Simulation summary

crystal	symmetry	functional	result
Ba$_3$O$_2$Se	P$\bar{3}$m1	DFT (LDA)	harmonic mean of the directional hole effective masses 0.752 m₀
LiGeP	R3m	DFT-PBEsol	minimum optical phonon frequency ω$_{min}$ at the Γ point (imaginary modes negative) 167.5 1/cm